First-principles data

According to r2SCAN+rVV10, a single Mo adatom on W(110) with Ti in a quarter of its top layer (remark: the added element's arrangement is assumed) has a nearest W neighbor distance at the minimum-energy binding site of 2.46 Å, an adatom height at the lowest-energy site, relative to the outermost atom of the clean surface of 1.72 Å, a Bader partial charge at the energetically preferred site of -0.21 e and an absolute value of the Hirshfeld-projected spin moment on the adatom, most stable site of 0.00 μB.